Computed values

DFT (r2SCAN) run on Y2MnS4 (space group Cmc21) finished: calculated minimum direct band gap = 1.40 eV
DFT (r2SCAN) run on CaGaF5 (space group C2/c) finished: calculated minimum direct band gap = 6.97 eV
hybrid DFT (HSE06) run on Cs2KTlCl4 (space group P2/m) finished: calculated minimum direct band gap = 4.99 eV, calculated band gap with SOC = 4.63 eV, calculated min. direct gap (incl. SOC) = 4.77 eV
hybrid DFT (HSE06) run on NaBa3Eu3Si6O20 (space group Ama2) finished: calculated minimum direct band gap = 3.50 eV
hybrid DFT (HSE06) run on C14H19BF2O3 (space group P-1) finished: calculated minimum direct band gap = 4.47 eV, calculated band gap with SOC = 4.47 eV
hybrid DFT (HSE06) run on CeAl4C4 (space group I4/m) finished: calculated minimum direct band gap = 1.09 eV, calculated band gap with SOC = 0.75 eV
hybrid DFT (HSE06) run on Tl2PbThSe4 (space group P2/m) finished: calculated minimum direct band gap = 1.85 eV, calculated band gap with SOC = 1.17 eV, calculated min. direct gap (incl. SOC) = 1.58 eV
hybrid DFT (HSE06) run on NiNb2O6 (nickel(II) niobate) (space group P1) finished: calculated minimum direct band gap = 3.43 eV; vs experiment: NiNb2O6 (columbite-type orthorhombic, Pbcn): band gap = 2.2 eV
hybrid DFT (HSE06) run on FrBrCl3 (space group P1) finished: calculated minimum direct band gap = 3.64 eV, calculated band gap with SOC = 3.51 eV, calculated min. direct gap (incl. SOC) = 3.58 eV
r2SCAN+U run on Ac2ZnMnO6 (space group C2/m) finished: calculated minimum direct band gap = 2.49 eV, calculated band gap with SOC = 2.09 eV
hybrid DFT (HSE06) run on Cs2KPdF6 (space group I4/mmm) finished: calculated minimum direct band gap = 2.93 eV
hybrid DFT (HSE06) run on CePaO4 (space group I41/amd) finished: calculated minimum direct band gap = 1.41 eV
hybrid DFT (HSE06) run on FrCr(CO3)2 (space group R-3) finished: calculated minimum direct band gap = 4.73 eV, calculated band gap with SOC = 4.65 eV
hybrid DFT (HSE06) run on K2BiScTe4 (space group P2/m) finished: calculated minimum direct band gap = 2.17 eV, calculated band gap with SOC = 1.39 eV, calculated min. direct gap (incl. SOC) = 1.39 eV
r2SCAN+rVV10 run on Cs3AtCl2 (space group P-3m1) finished: calculated minimum direct band gap = 3.78 eV, calculated band gap with SOC = 2.99 eV, calculated min. direct gap (incl. SOC) = 2.99 eV
hybrid DFT (HSE06) run on La3YSc4O12 (space group Pm) finished: calculated minimum direct band gap = 5.92 eV, calculated band gap with SOC = 5.90 eV
r2SCAN+rVV10 run on ordered Zr0.5Ti0.5S2 (space group C2/m) finished: calculated minimum direct band gap = 0.59 eV
hybrid DFT (HSE06) run on SnGe2Te3 (space group Immm) finished: calculated minimum direct band gap = 0.25 eV, calculated band gap with SOC = 0.10 eV, calculated min. direct gap (incl. SOC) = 0.10 eV
DFT (r2SCAN) run on Cs3(BF4)F2 (space group Cmc21) finished: calculated minimum direct band gap = 5.62 eV
hybrid DFT (HSE06) run on TmPaN2Se (space group I4mm) (remark: 4f levels left out) finished: calculated minimum direct band gap = 2.68 eV, calculated band gap with SOC = 2.29 eV, calculated min. direct gap (incl. SOC) = 2.36 eV
GW (G₀W₀@r2SCAN) run on BaMgSe2 (space group Cmcm) finished: calculated minimum direct band gap = 3.82 eV, quasi-particle pole strength at the valence band top = 0.78, quasiparticle weight at the conduction band minimum = 0.82, calculated band gap with SOC = 3.58 eV, calculated min. direct gap (incl. SOC) = 3.80 eV
hybrid DFT (HSE06) run on Ba3CaCuSi6O17 (space group Ama2) finished: calculated minimum direct band gap = 4.99 eV
hybrid DFT (HSE06) run on Ba2PbTeO6 (space group C2/m) finished: calculated minimum direct band gap = 3.96 eV, calculated band gap with SOC = 2.78 eV, calculated min. direct gap (incl. SOC) = 3.80 eV
hybrid DFT (HSE06) run on Tl2NiSnO6 (space group C2) finished: calculated minimum direct band gap = 1.09 eV, calculated band gap with SOC = 1.10 eV